Sr2Sb2O2S3 in C2/m | r²SCAN | magnetic moment 0.00 μB/atom
YbCuAs in P6<sub>3</sub>/mmc, no. 194 | r²SCAN | formation energy -0.96 eV/atom